{"formula": "CoPtNi6Si8", "sg": "Pm", "xc": "DFT-PBEsol", "formation energy [eV/atom]": -0.6}
{"formula": "Cs2MgSi", "sg": "Cmcm", "xc": "MS2", "remark": "doubtful: it includes the strain energy of another functional's geometry", "formation energy [eV/atom]": 0.1}
{"formula": "lithium hexafluoroniobate", "sg": "R-3", "xc": "DFT-PBEsol", "formation energy [eV/atom]": -3.2}
{"formula": "AuTlCl4", "sg": "C2/m", "xc": "DFT-HSE06", "remark": "doubtful: it includes the strain energy of another functional's geometry", "formation energy [eV/atom]": -0.6}
{"formula": "yttrium monoselenide", "sg": "F-43m", "xc": "DFT-PBEsol", "formation energy [eV/atom]": -1.4}
{"formula": "Ga4N3P", "sg": "Cm", "xc": "RPA@r2SCAN", "formation energy [eV/atom]": -0.4}
{"formula": "InAl3N2P2", "sg": "Cmm2", "xc": "DFT-r2SCAN", "formation energy [eV/atom]": -0.7}
{"formula": "HfZr6In", "sg": "Amm2", "xc": "PET-OMat-S (machine-learned potential)", "formation energy [eV/atom]": -0.1}
{"formula": "TiMoAlC", "sg": "P-3m1", "xc": "optB88-vdW", "remark": "doubtful: it includes the strain energy of another functional's geometry", "formation energy [eV/atom]": -0.5}
{"formula": "Pd2AgCu3", "sg": "P4/mmm", "xc": "DFT-r2SCAN", "formation energy [eV/atom]": -0.1}
{"formula": "GaB3N2P2", "sg": "Pm", "xc": "PET-MAD-S 1.6 (machine-learned potential)", "formation energy [eV/atom]": -0.3}
{"formula": "V2W2C3", "sg": "C2/m", "xc": "PET-OMat-S (machine-learned potential)", "formation energy [eV/atom]": -0.3}
{"formula": "InAl3S4", "sg": "P6_3mc", "xc": "r2SCAN+D3(BJ)", "formation energy [eV/atom]": -1.0}
{"formula": "potassium hexafluoroaluminate", "sg": "Fm-3m", "case": "initially in the Fm-3m phase", "xc": "DFT (LDA)", "formation energy [eV/atom]": -3.4, "measured": "K3AlF6 (I41/a): formation enthalpy -795 kcal/mol (298 K)"}
{"formula": "Sr2RuAgZn6", "sg": "C2/m", "xc": "r2SCAN+SOC", "remark": "doubtful: it includes the strain energy of another functional's geometry", "formation energy [eV/atom]": -0.1}
{"formula": "KAgGe2H6", "sg": "Pm", "xc": "r2SCAN+rVV10", "formation energy [eV/atom]": 0.1}
{"formula": "B8N3As4Sb", "sg": "P3m1", "xc": "TM", "remark": "doubtful: it includes the strain energy of another functional's geometry", "formation energy [eV/atom]": 0.3}
{"formula": "2H-tantalum ditelluride", "xc": "HSE06+D3(BJ)", "formation energy [eV/atom]": -0.4}
{"formula": "MgZn3Se4", "sg": "P-43m", "xc": "DFT (LDA)", "formation energy [eV/atom]": -0.7}
{"formula": "GaAlB2As4", "sg": "P1", "xc": "DFT-r2SCAN", "formation energy [eV/atom]": -0.1}
{"formula": "VCu3", "sg": "Pm-3m", "xc": "WC", "formation energy [eV/atom]": 0.2}
{"formula": "Mn2ZnGa", "sg": "I4/mmm", "xc": "DFT-r2SCAN", "remark": "doubtful: it includes the strain energy of another functional's geometry", "formation energy [eV/atom]": 0.0}
{"formula": "GaBP2", "sg": "R3m", "xc": "DFT-HSE06", "remark": "doubtful: it includes the strain energy of another functional's geometry", "formation energy [eV/atom]": -0.2}
{"formula": "Mg3CdO4", "sg": "Cmmm", "xc": "DFT-r2SCAN", "formation energy [eV/atom]": -2.5}